Calculated properties

DFT-HSE06 run on tetragonal PtIn5 in I4/mcm finished: near-Fermi-level density of states (DOS, window half-width ≈ 0.4 eV) = 0.221 states/eV per atom
r²SCAN+D3(BJ) run on SrCa2ZnN in Pmmm, K substituting for Sr, 1 in 6 finished: substitution energy E_sub = 1.52 eV
DFT-r2SCAN run on Mg3CdB8 in P6/mmm finished: near-Fermi-level density of states (DOS, window half-width ≈ 0.4 eV) = 0.200 states/eV per atom, energy of mixing ΔE_mix (reference states: MgB2 and CdB2, both in space group P6/mmm) = 11.99 meV atom⁻¹
SevenNet-0 (machine-learned potential) run on cubic CaYPt2 in Fm-3m, Au replacing Pt (Au_{Pt}), 1 out of 16 finished: substitution energy E_sub = 0.33 eV
DFT (LDA) run on CaPb2Br6, Te replacing Br (Te_{Br}) (next to 3 Pb) in a sheet, 1 out of 18 finished: computed largest spacing between adjacent energy levels near the Fermi level = 2.365 eV, computed HOMO-LUMO gap = 0.067 eV
r²SCAN+D3(BJ) run on In2Ga2Te3S3 in Cm finished: mean atomic volume = 27.0 Å³/atom
DFT (LDA) run on (110) tetragonal ZrTiAg surface in I4mm, 8.7 Å thick film finished: near-Fermi-level density of states (DOS, window half-width ≈ 0.2 eV) = 1.390 states/eV per atom
DFT (LDA) run on Sb2SSeTe in C2/m, sheet, 2 layers finished: cleavage energy = 0.23 J/m^2
DFT-PBEsol run on (001) rock-salt ScAs surface, 16.2 Å thick film finished: surface energy σ = 0.79 J/m^2
OFR2 run on hexagonal Cr4GeC2As in P-6m2 (remark: doubtful: it includes the strain energy of another functional's geometry) finished: E_form = -0.08 eV per atom
DFT-r2SCAN run on orthorhombic Rb2PdBr2ClI in Amm2 finished: mean atomic volume = 38.2 Å³/atom
BLYP run on rhombohedral Al25Te2P27 in R3m, distant dopant pair (remark: doubtful: it includes the strain energy of another functional's geometry) finished: energy change ΔE on forming the pair from isolated defects = -0.200 eV
PBEsol+DMFT run on Ti5C4O in Immm finished: largest local d moment surviving at long times in the paramagnet = 0.073 μ_B, maximum equal-time d-shell moment = 1.509 μ_B, QP mass enhancement = 1.112
DFT-HSE06 run on Ti4GaGeN2 in P-6m2, (11-20) surface, 4.5 Å film finished: near-Fermi-level density of states (DOS, window half-width ≈ 0.2 eV) = 0.492 states/eV per atom
DFT-r2SCAN run on (10-10) trigonal Cs2KI3 surface in P-3m1, 13.6 Å thick film finished: ionization potential = 5.52 eV
DFT-PBEsol run on (110) orthorhombic BiAsSe surface in Pnma, 3.5 Å thick film finished: conduction band minimum below the vacuum level = 4.48 eV
HSEsol run on KZrTe2, (11-20) thin film, slab thickness of about 8 Å, indexed in the ordered cell, K atoms nearest the surface replaced with Na finished: WF = 4.02 eV
DFT-r2SCAN run on PtTeSe4, neutral Se vacancy (V_{Se}) (next to 1 Pt and 2 Te) in a sheet, 36-atom simulation cell, with respect to the elemental phases finished: energy of formation = 0.38 eV
DFT-HSE06 run on (100) tetragonal PtNi4Cu4 surface in I4/mmm, 3.8 Å thick film (remark: doubtful) finished: spin polarization near EF = -14.19 %
PBE0 run on orthorhombic KTlInF7 in Amm2 finished: computed electronic band gap = 5.42 eV
HISS run on (11-20) trigonal CsFeGaF6 surface in P312, 5.4 Å thick film finished: ionization potential = 6.44 eV
DFT-PBEsol run on Zr3TiWSi3 in P-6c2, Hf substituting for Ti, 1 in 4 finished: near-Fermi-level density of states (DOS, window half-width ≈ 0.4 eV) = 0.599 states/eV per atom
DSH run on Ba2ZnO3 in C2/c, As substituting for O (site 1 of 4), 1 in 12 (remark: doubtful: the run may have ended in a false, metastable or unconverged electronic or spin state) finished: computed largest spacing between adjacent energy levels near the Fermi level = 1.826 eV, total spin magnetic moment of the cell = 0.000 μ_B, max. atomic spin moment ms = 0.001 μ_B
DFT-r2SCAN run on pyrite-type PbO2, Sb replacing Pb (Sb_{Pb}), 1 out of 8 finished: a = 5.351 angstrom, mean dopant-site bond length (CN = 6) = 2.026 angstrom, relative change in volume per atom = -0.884 %
vdW-DF-cx run on Au3Cu, (0001) thin film, thickness ≈ 12 Å, indexed as {0001} in the underlying hexagonal cell, Zn substituted for the outermost Au finished: WF = 4.36 eV
SevenNet-0 (machine-learned potential) run on orthorhombic Ni5SiSeS in Cmcm (remark: doubtful: it includes the strain energy of another functional's geometry) finished: E_form = -0.40 eV per atom
DFT-HSE06 run on cubic MgZrPdZn in F-43m, neutral Zr-on-Mg antisite (Zr_{Mg}), 32-atom simulation cell, with respect to the elemental phases (remark: doubtful: it includes the strain energy of another functional's geometry) finished: energy of formation = 0.63 eV
MS-PBEl run on monoclinic Pt2Se3Te in P2/m, Bi replacing Te (Bi_{Te}), 1 out of 4 (remark: doubtful: it includes the strain energy of another functional's geometry) finished: substitution energy E_sub = 0.33 eV
HISS run on trigonal InGaGe2Te6 in P312 finished: computed electronic band gap = 0.91 eV
PBEsol+DMFT run on tetragonal Sc5Ni2Bi in I4/mcm finished: largest local d moment surviving at long times in the paramagnet = 0.031 μ_B, maximum equal-time d-shell moment = 1.025 μ_B
DFT-HSE06 run on tetragonal In2AlAs2Sb in I-4m2, Si replacing As (Si_{As}), 1 out of 10 (remark: doubtful) finished: substitution energy E_sub = 1.95 eV
MGGAC run on (111) cubic Cs2UBr6 surface in Fm-3m, 19.1 Å thick film finished: conduction band minimum below the vacuum level = 4.31 eV